{"compound": "aqueous PAA/HF oxidation of the edge SiH(OH)-Si bond on an H-terminated Si10 cage representing Si(100)", "system": "extra explicit H2O: 3, etchant: 1 M and preassociated, oxidation: multistep", "method": "LC-ωPBE-D3(BJ)/SMD//B3LYP-D4", "remark": "this method missed its lab check", "Gibbs energy of the reactant complex relative to the separated reactants (25 °C) [kJ/mol]": 19.9, "Gibbs energy of the first transition state relative to the separated reactants (Si-O forms and H transfer, 25 °C) [kJ/mol]": 70.5, "Gibbs energy of the intermediate relative to the separated reactants (adduct, 25 °C) [kJ/mol]": 65.3, "Gibbs energy of the second transition state relative to the separated reactants (Si-O forms, Si-Si breaks and O-O breaks, 25 °C) [kJ/mol]": 84.7, "Gibbs energy of the product complex relative to the separated reactants (25 °C) [kJ/mol]": -482.8}